Calculated properties

Re on free-standing 1L h-BN with a V_B whose 3 under-coordinated rim atoms are replaced by O was studied in rev-vdW-DF2 on r2SCAN+rVV10 geometries (remark: not checked against measurements; the top is a crossing of two electronic states; a trap on the path costs more to leave; assumes that the spin changes freely), where its barrier to pass through the sheet from where it lands equals 1.49 eV.